Simulation summary

Task: estimate the r2SCAN meta-GGA result for La2Rh2Ge in C2/c, no. 15.
Answer: shear modulus of elasticity 23.5 GPa, E 65.0 GPa, Poisson's ratio ν 0.39, mass per unit volume 8.46 g/cm3, bulk modulus under hydrostatic loading 94.0 GPa and universal anisotropy index (5G_V/GR + KV/KR − 6) 1.1

Q: What does r2SCAN+U give for Ba2VO(PO4)2 in C2/c, no. 15?
A: The shear modulus of elasticity is 31.3 GPa, the E is 79.4 GPa, the Poisson's ratio ν is 0.27, the mass per unit volume is 4.12 g/cm3, the bulk modulus under hydrostatic loading is 55.9 GPa and the universal anisotropy index (5G_V/GR + KV/KR − 6) is 0.61.

Task: estimate the r2SCAN meta-GGA result for La8Cu2In in C2/m, no. 12.
Answer: shear modulus of elasticity 14.6 GPa, E 38.5 GPa, Poisson's ratio ν 0.32, mass per unit volume 6.60 g/cm3, bulk modulus under hydrostatic loading 35.2 GPa and universal anisotropy index (5G_V/GR + KV/KR − 6) 0.89

Task: estimate the r2SCAN meta-GGA result for CsErP4O12 in P21/c, no. 14.
Answer: shear modulus of elasticity 42.2 GPa, E 105 GPa, Poisson's ratio ν 0.24, mass per unit volume 4.24 g/cm3, bulk modulus under hydrostatic loading 65.5 GPa and universal anisotropy index (5G_V/GR + KV/KR − 6) 0.52

Task: estimate the r2SCAN+U result for Ba2CuZnFe2F14 in C2/c, no. 15.
Answer: shear modulus of elasticity 22.2 GPa, E 59.4 GPa, Poisson's ratio ν 0.34, mass per unit volume 4.93 g/cm3, bulk modulus under hydrostatic loading 60.3 GPa and universal anisotropy index (5G_V/GR + KV/KR − 6) 1.1

Q: What does r2SCAN meta-GGA give for Ru3GaAl2 in Cmmm, no. 65?
A: The shear modulus of elasticity is 114 GPa, the E is 292 GPa, the Poisson's ratio ν is 0.28, the mass per unit volume is 8.87 g/cm3, the bulk modulus under hydrostatic loading is 224 GPa and the universal anisotropy index (5G_V/GR + KV/KR − 6) is 0.22.

Q: What does r2SCAN meta-GGA give for Li4Nd3Ge4 in Immm?
A: The shear modulus of elasticity is 48.2 GPa, the E is 114 GPa, the Poisson's ratio ν is 0.19, the mass per unit volume is 5.59 g/cm3, the bulk modulus under hydrostatic loading is 60.6 GPa and the universal anisotropy index (5G_V/GR + KV/KR − 6) is 0.35.

Q: What does r2SCAN meta-GGA give for TaGeSb in P4/nmm, no. 129?
A: The shear modulus of elasticity is 89.9 GPa, the E is 221 GPa, the Poisson's ratio ν is 0.23, the mass per unit volume is 10.9 g/cm3, the bulk modulus under hydrostatic loading is 137 GPa and the universal anisotropy index (5G_V/GR + KV/KR − 6) is 0.17.

Q: What does r2SCAN meta-GGA give for Sr3Al2HfO9 in P-3m1, no. 164?
A: The shear modulus of elasticity is 84.7 GPa, the E is 217 GPa, the Poisson's ratio ν is 0.28, the mass per unit volume is 5.94 g/cm3, the bulk modulus under hydrostatic loading is 164 GPa and the universal anisotropy index (5G_V/GR + KV/KR − 6) is 0.04.

Task: estimate the r2SCAN meta-GGA result for Ti3TaCo4 in R-3m, no. 166.
Answer: shear modulus of elasticity 80.8 GPa, E 210 GPa, Poisson's ratio ν 0.30, mass per unit volume 8.54 g/cm3, bulk modulus under hydrostatic loading 177 GPa and universal anisotropy index (5G_V/GR + KV/KR − 6) 0.06

Task: estimate the r2SCAN meta-GGA result for Y2PdCu3Ge4 in P-4m2.
Answer: shear modulus of elasticity 35.6 GPa, E 96.5 GPa, Poisson's ratio ν 0.36, mass per unit volume 7.41 g/cm3, bulk modulus under hydrostatic loading 112 GPa and universal anisotropy index (5G_V/GR + KV/KR − 6) 0.13

Q: What does r2SCAN meta-GGA give for HfTa2B6 in P6/mmm, no. 191?
A: The shear modulus of elasticity is 225 GPa, the E is 538 GPa, the Poisson's ratio ν is 0.20, the mass per unit volume is 12 g/cm3, the bulk modulus under hydrostatic loading is 295 GPa and the universal anisotropy index (5G_V/GR + KV/KR − 6) is 0.21.